1. La2Ni2O3N (space group Fmmm): DFT (r2SCAN) mean distance from N to its 2 nearest neighbours 1.901 Å